Computed values

At the AM05 level, WMoO6 (space group R3m) (+2% uniaxial strain along [0001], other dimensions held) shows an energy relative to the unstrained cell of 2.850 meV/atom and a uniaxial stress, positive in tension of 3.861 GPa.
According to r²SCAN, ordered Sc0.5In0.25Ga0.25N (space group #38) (under uniaxial strain of -3.6% in the [100] direction) has an energy relative to the unstrained cell of 10.52 meV/atom and a uniaxial stress, positive in tension of -6.822 GPa.
According to PBEsol, NaAgF6 (space group #148) (under uniaxial strain of -1% in the [1-100] direction) has an energy relative to the unstrained cell of 0.044 meV/atom and a uniaxial stress, positive in tension of -0.094 GPa.
At the PET-MAD-S 1.6 (machine-learned potential) level, Ca6ZrSe8 (space group Fm-3m) (-0.75% biaxial strain in the (001) plane) shows an energy relative to the unstrained cell of 1.026 meV/atom and a mean in-plane stress, positive in tension of -0.839 GPa.